## ordered Hf3In0.8Al0.2 [P4/mmm, #123]
r²SCAN results
interband contribution to ε2 at 3 eV: 14
interband contribution to ε2 at 5 eV: 7.5

## C14 Laves phase YTc2
r²SCAN results
interband contribution to ε2 at 0.5 eV: 101
interband contribution to ε2 at 0.75 eV: 84
interband contribution to ε2 at 1 eV: 66
interband contribution to ε2 at 1.25 eV: 50
interband contribution to ε2 at 1.5 eV: 42
interband contribution to ε2 at 2 eV: 28

## Y3Zn2Ga [P4/mmm]
r²SCAN results
interband contribution to ε2 at 0.5 eV: 14
interband contribution to ε2 at 0.75 eV: 7.4
interband contribution to ε2 at 1 eV: 14
interband contribution to ε2 at 1.25 eV: 24
interband contribution to ε2 at 1.5 eV: 30
interband contribution to ε2 at 2 eV: 20

## BaMgAgGa2 [Imm2, #44]
r²SCAN results
interband contribution to ε2 at 0.5 eV: 33
interband contribution to ε2 at 0.75 eV: 28
interband contribution to ε2 at 1 eV: 29
interband contribution to ε2 at 1.25 eV: 26
interband contribution to ε2 at 1.5 eV: 20
interband contribution to ε2 at 2 eV: 28

## SnSbAs2 [Cm, #8]
r²SCAN+rVV10 results
interband contribution to ε2 at 3 eV: 16
interband contribution to ε2 at 5 eV: 3.9

## Rh4Zn3As [P4/mmm, #123]
r²SCAN results
interband contribution to ε2 at 3 eV: 14
interband contribution to ε2 at 5 eV: 6.3

## Ba2Pt4Sn3Ge [P-4m2]
r²SCAN results
interband contribution to ε2 at 3 eV: 6.0
interband contribution to ε2 at 5 eV: 7.3

## NpOsPN [P4/nmm, #129]
r²SCAN results
interband contribution to ε2 at 0.5 eV: 34
interband contribution to ε2 at 0.75 eV: 21
interband contribution to ε2 at 1 eV: 14
interband contribution to ε2 at 1.25 eV: 15
interband contribution to ε2 at 1.5 eV: 16
interband contribution to ε2 at 2 eV: 16

## MgPdAuGa [Pmmm, #47]
r²SCAN results
interband contribution to ε2 at 0.5 eV: 45
interband contribution to ε2 at 0.75 eV: 17
interband contribution to ε2 at 1 eV: 10
interband contribution to ε2 at 1.25 eV: 10
interband contribution to ε2 at 1.5 eV: 13
interband contribution to ε2 at 2 eV: 11

## Ca4Zn3Ge [R-3m, #166]
r²SCAN results
interband contribution to ε2 at 0.5 eV: 52
interband contribution to ε2 at 0.75 eV: 24
interband contribution to ε2 at 1 eV: 12
interband contribution to ε2 at 1.25 eV: 11
interband contribution to ε2 at 1.5 eV: 16
interband contribution to ε2 at 2 eV: 13

## Y2NiPtGa4 [Amm2]
r²SCAN results
interband contribution to ε2 at 3 eV: 13
interband contribution to ε2 at 5 eV: 10

## BaAl [P6_3/mmc, #194]
r²SCAN+rVV10 results
interband contribution to ε2 at 3 eV: 5.4
interband contribution to ε2 at 5 eV: 3.6

## Au3Zn2Al [Cmmm, #65]
r²SCAN results
interband contribution to ε2 at 0.5 eV: 34
interband contribution to ε2 at 0.75 eV: 26
interband contribution to ε2 at 1 eV: 18
interband contribution to ε2 at 1.25 eV: 15
interband contribution to ε2 at 1.5 eV: 24
interband contribution to ε2 at 2 eV: 22

## Y3Mg3Cu2Ga [P-62m, #189]
r²SCAN results
interband contribution to ε2 at 0.5 eV: 73
interband contribution to ε2 at 0.75 eV: 41
interband contribution to ε2 at 1 eV: 31
interband contribution to ε2 at 1.25 eV: 29
interband contribution to ε2 at 1.5 eV: 23
interband contribution to ε2 at 2 eV: 20

## RuIrPd [P3m1, #156]
r²SCAN results
interband contribution to ε2 at 3 eV: 19
interband contribution to ε2 at 5 eV: 5.5

## AgTeSe2 [I4/mmm, #139]
r²SCAN results
interband contribution to ε2 at 0.5 eV: 107
interband contribution to ε2 at 0.75 eV: 71
interband contribution to ε2 at 1 eV: 33
interband contribution to ε2 at 1.25 eV: 16
interband contribution to ε2 at 1.5 eV: 8.3
interband contribution to ε2 at 2 eV: 3.7